When tetragonal Ag3 In2 Sn2 [I4mm] (+1% biaxial strain in the (001) plane) is calculated with PBEsol, the strain normal to the (001) plane is -1.695 %.

We ran WC on orthorhombic Ge7 Y3 [Cmmm] (remark: doubtful: it includes the strain energy of another functional's geometry) and found that its formation energy is -0.62 eV/atom.

When tetragonal Mg3 N2 O1 Zn1 [P4/mmm] is calculated with r2SCAN, the formation energy is -1.26 eV/atom.

We ran LAK on MgP2 [Cmce] and found that its hole mass (harmonic mean over directions) is 0.806 m_e.